DFT results

α-Cs2MoO4 by r2SCAN => crystallographic density D_x 4.35 g/cm3, decomposition energy (negative if stable) -165 meV per atom, E_coh 4.90 eV per atom [lab value: density = 4.38 g/cm³ (orthorhombic, 298 K)]